According to HSE, interstitial O atom in the vicinity of the a-Al2O3/a-InGaZnO4 interface (charge-dependent bonding (0: 2 Al + 1 O, -2: 3 Al), 5.0 Å within a-Al2O3 from interface 2) (remark: one site in one model; shallow levels aren't counted) has a stable charge state at the VBM of amorphous InGaZnO4 of 0.00 e and a q(E_F = E_CBM), a-InGaZnO4 of -2 e.